Calculated properties

| crystal | space group | system | functional | result |
|---|---|---|---|---|
| delafossite YCuO2(10-10) | R-3m | slab thickness = 4.1 Å | GGA-PBEsol | surface energy per unit area 2.02 J m⁻² |
| orthorhombic CdSeO4 | Pmn21 | - | r²SCAN | volume per atom 13.6 A^3/atom |